Computed values

(100) surface of TiN, initially bare, where 1.4 N per nm² are each replaced by 3 F, recoil ejection of TiF2 from the surface, kick along the outward normal to the entire TiF2 group with the ligands it shares with neighbours, 4 Ti–N and 4 F–Ti surface bonds, Ti 1.79 Å beneath the top atom, cell area 0.71 nm², 0 K by r2SCAN meta-GGA => average Bader charge on the bonded Ti neighbours prior to recoil 1.80 e